Compound	Symmetry	Case	Functional	Reciprocal of the direction-averaged inverse hole effective mass [mₑ]
ordered WS0.5Se1.5	Pmn21	-0.75% biaxial strain in the (001) plane	DFT-r2SCAN	0.787
Ga6SeS5	Cm	-	PBE+D3	0.358